Simulation summary

formula & symmetry & method & formation energy from the elements [eV atom⁻¹] \\
\hline
Rb$_{4}$Au$_{5}$ & R$\bar{3}$m, no. 166 & DFT-r2SCAN & -0.3 \\
LaRuSi & P4/nmm, no. 129 & rev-vdW-DF2 & -0.8 \\